Simulation summary

r2SCAN gives the (010) surface of AlSi2C2N [Pmn21] a surface energy γ of 2.34 J/m^2.
PBEsol gives the (20-21) surface plane of Zr$_{3}$Os$_{3}$SiP$_{2}$ [P-62m] a surface energy γ of 2.28 J/m^2.